Computed values

A 2D form of BiTeI was studied in DFT (PBEsol) (remark: doubtful), where its ionization energy equals 5.58 eV.

Within DFT (PBE), a sheet of SnNb2Te6 (remark: doubtful) is found to have a density of states within about 0.2 eV of the Fermi level of 0.492 states/eV per atom.

Li2NiSiO4 in Fmm2 was studied in rigid-ion Morse (force field) (remark: doubtful: it relaxed to a cell whose proportions differ from the given one's by over 8%), where its elastic Debye temperature equals 575.4 K.

InGaO3 in Cm (+3% biaxial strain in the (100) plane, other dimensions held) was studied in DFT (PBE), where its mean distance to the nearest neighbour equals 2.011 Å, its shortest distance from Ga to its first shell of neighbours equals 1.931 Å and its longest distance from Ga to its first shell of neighbours equals 2.204 Å.